{"compound": "I adatom on CsCl-type RuSi(110) with a mixed Ru/Si termination and a preadsorbed Cl coverage of 7.2 nm⁻²", "system": "0.97 nm² of surface per periodic cell", "method": "rev-vdW-DF2", "remark": "the layer rearranges into a higher form than its reference, and a lower one may exist", "minimum adsorbate–surface I–Ru distance [Å]": 2.66}